Computed values

CmPd3 (Pm-3m) (+3% uniaxial strain along [110]) was studied in PBEsol, where its density equals 13.61 g/cm³, its mean distance to the nearest neighbour equals 2.883 Å, its shortest distance from Pd to its first shell of neighbours equals 2.883 Å, its longest distance from Pd to its first shell of neighbours equals 2.978 Å and its mean transverse strain equals -0.956 %.

Within r2SCAN, RbGaP (C2/m, No. 12) is found to have a density of 4.032 g/cm³, a mean distance to the nearest neighbour of 2.700 Å, a lattice constant a of 10.65 Å, a lattice constant b of 3.982 Å, a lattice constant c of 8.360 Å and a β of the conventional cell of 120.1 °.

CaFeRhP2 (C2) was studied in r2SCAN, where its density equals 5.784 g/cm³, its mean distance to the nearest neighbour equals 2.378 Å, its lattice constant a equals 5.507 Å, its lattice constant b equals 16.56 Å, its lattice constant c equals 5.630 Å and its β of the conventional cell equals 119.0 °.

CaIrAu (Imma) was studied in r2SCAN, where its density equals 12.29 g/cm³, its mean distance to the nearest neighbour equals 2.843 Å, its lattice constant a equals 5.325 Å, its lattice constant b equals 5.622 Å, its lattice constant c equals 7.748 Å and its mean distance from the Au site to its 6 nearest neighbours equals 2.763 Å.

Pb2AlTaO6 (Fm-3m) was studied in HSE06, where its density equals 9.910 g/cm³, its mean distance to the nearest neighbour equals 2.105 Å, its lattice constant a equals 7.838 Å and its mean distance from the Pb site to its 12 nearest neighbours equals 2.771 Å.

SnZrS3Te (P3m1) was studied in r2SCAN+rVV10, where its density equals 4.742 g/cm³, its mean distance to the nearest neighbour equals 2.643 Å, its lattice constant a equals 3.766 Å, its lattice constant c equals 12.37 Å and its mean distance from the Zr site to its 6 nearest neighbours equals 2.588 Å.

Within r2SCAN, Ni2V2Si3Ge (P4mm, No. 99) is found to have a density of 6.421 g/cm³, a mean distance to the nearest neighbour of 2.518 Å, a lattice constant a of 2.624 Å, a lattice constant c of 14.13 Å and a mean distance from the V site to its 14 nearest neighbours of 2.773 Å.

Within PBEsol, scheelite-type samarium(III) arsenate is found to have a density of 6.586 g/cm³, a mean distance to the nearest neighbour of 1.825 Å, a lattice constant a of 5.081 Å, a lattice constant c of 11.30 Å and a mean distance from the Sm site to its 8 nearest neighbours of 2.412 Å.

Within PBEsol, cubic Laves phase EuRh2 (-1.2% (001) biaxial strain) is found to have a density of 11.35 g/cm³, a mean distance to the nearest neighbour of 2.776 Å, a shortest distance from Eu to its first shell of neighbours of 3.082 Å, a longest distance from Eu to its first shell of neighbours of 3.240 Å and a strain normal to the (001) plane of 1.422 %.

BaSnHf2O6 (Pmm2) was studied in r2SCAN, where its density equals 8.232 g/cm³, its mean distance to the nearest neighbour equals 2.153 Å, its lattice constant a equals 4.144 Å, its lattice constant b equals 8.285 Å, its lattice constant c equals 4.165 Å and its mean distance from the Sn site to its 4 nearest neighbours equals 2.379 Å.

La4Zn2In (R-3m, No. 166) was studied in r2SCAN, where its density equals 6.375 g/cm³, its mean distance to the nearest neighbour equals 3.165 Å, its lattice constant a equals 5.310 Å, its lattice constant c equals 25.64 Å and its mean distance from the In site to its 14 nearest neighbours equals 3.488 Å.

Within PBEsol, Mn3FeCo2 (P4/mmm, No. 123) is found to have a density of 8.566 g/cm³, a mean distance to the nearest neighbour of 2.418 Å, a lattice constant a of 2.796 Å, a lattice constant c of 8.394 Å and a mean distance from the Co site to its 14 nearest neighbours of 2.587 Å.

CdAg3 (Pnma, No. 62) was studied in r2SCAN, where its density equals 10.05 g/cm³, its mean distance to the nearest neighbour equals 2.909 Å, its lattice constant a equals 5.109 Å, its lattice constant b equals 9.624 Å, its lattice constant c equals 5.859 Å and its shortest distance from Ag to another atom equals 2.891 Å.

Within PBEsol, FeO (I4/mmm) (remark: not the ground state) is found to have a density of 6.166 g/cm³, a mean distance to the nearest neighbour of 2.075 Å, a lattice constant a of 2.934 Å, a lattice constant c of 4.494 Å and a mean distance from the O site to its 6 nearest neighbours of 2.132 Å. In experiments on FeO (Fm-3m), the density is 6 g/cm³ (300 K).

Within r2SCAN, BaLaKS3 (Cmcm, No. 63) (remark: doubtful: the cell's symmetry or starting geometry may have kept it from a lower structure) is found to have a density of 2.144 g/cm³, a mean distance to the nearest neighbour of 2.965 Å, a lattice constant a of 4.426 Å, a lattice constant b of 23.94 Å, a lattice constant c of 12.04 Å and a mean distance from the K site to its 4 nearest neighbours of 3.135 Å.

Within r2SCAN, PdPt2PTe (P21/m, No. 11) is found to have a density of 11.82 g/cm³, a mean distance to the nearest neighbour of 2.356 Å, a lattice constant a of 6.126 Å, a lattice constant b of 3.858 Å, a lattice constant c of 7.787 Å and a β of the conventional cell of 90.92 °.

Within r2SCAN, Nb3Ru6AlAg2 (Immm, No. 71) is found to have a density of 10.35 g/cm³, a mean distance to the nearest neighbour of 2.630 Å, a lattice constant a of 4.384 Å, a lattice constant b of 6.256 Å, a lattice constant c of 13.19 Å and a mean distance from the Ag site to its 8 nearest neighbours of 2.746 Å.

Within PBEsol, Ca2Pt (Fm-3m, No. 225) is found to have a density of 5.618 g/cm³, a mean distance to the nearest neighbour of 2.978 Å, a lattice constant a of 6.878 Å and a mean distance from the Ca site to its 3 nearest neighbours of 2.978 Å.

Within r2SCAN, Mg4Co2NiZn (R-3m, No. 166) is found to have a density of 4.660 g/cm³, a mean distance to the nearest neighbour of 2.649 Å, a lattice constant a of 4.399 Å, a lattice constant c of 21.64 Å and a mean distance from the Mg site to its 14 nearest neighbours of 2.878 Å.

Within PBEsol, AgHSe (Cc, No. 9) is found to have a density of 5.637 g/cm³, a mean distance to the nearest neighbour of 1.865 Å, a lattice constant b of 6.817 Å, a lattice constant c of 5.925 Å and a β of the conventional cell of 90.31 °.

V2FePt9 (P4/mmm) was studied in r2SCAN, where its density equals 17.95 g/cm³, its mean distance to the nearest neighbour equals 2.738 Å, its lattice constant a equals 3.888 Å, its lattice constant c equals 11.71 Å and its mean distance from the V site to its 12 nearest neighbours equals 2.751 Å.

Pb4Zn2Se5Te (P-3m1, No. 164) was studied in r2SCAN, where its density equals 7.747 g/cm³, its mean distance to the nearest neighbour equals 2.948 Å, its lattice constant a equals 4.192 Å, its lattice constant c equals 20.87 Å and its mean distance from the Zn site to its 6 nearest neighbours equals 2.844 Å.

K4NiPdSe4 (C2/m, No. 12) was studied in HSE06, where its density equals 3.965 g/cm³, its mean distance to the nearest neighbour equals 2.783 Å, its lattice constant a equals 10.42 Å, its lattice constant b equals 7.445 Å, its lattice constant c equals 7.354 Å and its β of the conventional cell equals 110.6 °.

Within r2SCAN, SrAu3Ga2 (P6/mmm, No. 191) is found to have a density of 10.96 g/cm³, a lattice constant a of 5.961 Å, a lattice constant c of 4.027 Å and a mean distance from the Au site to its 8 nearest neighbours of 2.815 Å.

Within HSE06+D3, neon (Fm-3m, No. 225) (remark: doubtful: two programs disagree under rVV10) is found to have a density of 1.858 g/cm³, a mean distance to the nearest neighbour of 2.944 Å, a lattice constant a of 4.163 Å and a mean distance from the Ne site to its 12 nearest neighbours of 2.944 Å. Experimentally, Ne (fcc, Fm-3m) has a density of 1.444 g/cm³.

C12H10Br2CdN2O4 (P-1, No. 2) was studied in HSE06+D3, where its density equals 2.359 g/cm³, its mean distance to the nearest neighbour equals 1.275 Å, its lattice constant a equals 3.868 Å, its lattice constant b equals 6.788 Å, its lattice constant c equals 14.20 Å and its mean distance from the Br site to its 6 nearest neighbours equals 2.846 Å.

Ti3TaCo4Cu4 (Pmm2, No. 25) was studied in PBEsol, where its density equals 9.107 g/cm³, its mean distance to the nearest neighbour equals 2.519 Å, its lattice constant a equals 3.514 Å, its lattice constant b equals 3.756 Å, its lattice constant c equals 11.25 Å and its mean distance from the Cu site to its 12 nearest neighbours equals 2.595 Å.

RhPdIn2 (P4/mmm, No. 123) (ordered, space group P4/mmm, 67% unlike pairs) was studied in r2SCAN, where its density equals 10.75 g/cm³, its mean distance to the nearest neighbour equals 2.800 Å, its lattice constant a equals 6.280 Å and its lattice constant c equals 6.874 Å.

Within r2SCAN, ZrOsCoGa (F-43m, No. 216) is found to have a density of 11.52 g/cm³, a mean distance to the nearest neighbour of 2.677 Å, a lattice constant a of 6.183 Å and a mean distance from the Os site to its 8 nearest neighbours of 2.677 Å.

silver gallate (P3m1, No. 156) was studied in r2SCAN, where its density equals 7.534 g/cm³, its mean distance to the nearest neighbour equals 2.033 Å, its lattice constant a equals 2.965 Å, its lattice constant c equals 6.066 Å and its mean distance from the O site to its first shell of neighbours equals 2.170 Å.

Within r2SCAN, WMnFeGa (P4222) is found to have a density of 12.09 g/cm³, a mean distance to the nearest neighbour of 2.522 Å, a lattice constant a of 5.855 Å and a lattice constant c of 5.838 Å.

Within PBEsol, Y2TiAg6 (P6/mmm, No. 191) is found to have a density of 8.421 g/cm³, a mean distance to the nearest neighbour of 2.781 Å, a lattice constant a of 8.154 Å, a lattice constant c of 2.989 Å and a mean distance from the Ag site to its 11 nearest neighbours of 2.977 Å.